DFT results

## 4H-SiC [P63mc], Tc on Si's site, in its lowest form at each charge
HSE06 results
remark: not checked against measurements
(+/0) CTL above the VBM: 1.62 eV
pressure coefficient of the energy separation from the VBM up to the (+1/0) level: 6 meV/GPa
pressure coefficient of EC − ε(+1/0): -4 meV/GPa

## O at an interstitial site in amorphous Ga-Zn oxide (Ga:Zn = 1:5 at. ratio), peroxo species when q = 0, r(O–Zn) = 1.90, 1.97 Å and, for the partner atom, r(O′–Zn) = 2.07, 2.08 Å
HSE06 results
remark: a learned potential made the glass; not checked against measurements, and a related check on crystals missed; one site in one model
(0/2-) CTL above the VBM: 1.36 eV

## W_S in free-standing monolayer 2H-WS2
r2SCAN+rVV10+SOC results
remark: such values missed their lab check
(+/0) CTL above the VBM: 0.50 eV
(+/0) CTL below the CBM: 1.22 eV
CTL (+1/0) w.r.t. vacuum: -5.23 eV
(0/-) CTL above the VBM: 1.56 eV
(0/-) CTL below the CBM: 0.15 eV
CTL (0/-1) w.r.t. vacuum: -4.16 eV

## ZrO2 [Pca21], Rh on Zr's site
r2SCAN with HSE06 band edges results
remark: less sure for a partly filled d or f shell; the host's gap may be too narrow
(-/2-) CTL above the VBM: 3.60 eV
(-/2-) CTL below the CBM: 1.90 eV
(2-/3-) CTL above the VBM: 3.96 eV
(2-/3-) CTL below the CBM: 1.54 eV